When RhSCl (P63mc) is calculated with r²SCAN, the bulk modulus is 27 GPa.
We ran LDA on the (112) surface plane of tetragonal Ti2RuCu2 (I4/mmm) and found that its surface energy is 2.39 J/m².
We ran HSE06 on orthorhombic Rb2CrS2 (Immm) and found that its calculated least direct gap is 2.76 eV.
We ran r2SCANh on monoclinic HgAs2S4 (C2) (species: O2, start: crystal) and found that its mass that the first step takes up as O2 is 10.0 %.
We ran r2SCAN+rVV10 on LiZnIn3Bi4 (R3m) and found that its energy of formation is -0.10 eV per atom.
We ran HSE06 on AgCuO2 (C2/m) and found that its energy of formation is -0.27 eV per atom.
When monoclinic W3Ru3Cd (Cm) is calculated with r²SCAN (remark: the magnetic order is undecided), the largest atomic moment is 0.33 μB, the magnetisation is 0.01 T, the size of the spin polarisation at Fermi level is 1 % and the lead of parallel spins over the best other order is 0.0 meV per magnetic atom.
When Be2CON2 (Pmc21) is calculated with r2SCAN+rVV10, the net moment is 0.00 μB per atom.